Formula; Symmetry; Case; Functional; Substitution energy [eV]
TaWS₃Se; P3m1; P-on-Se substitution, 1/4 substitution; PBE+D3(BJ); 1.34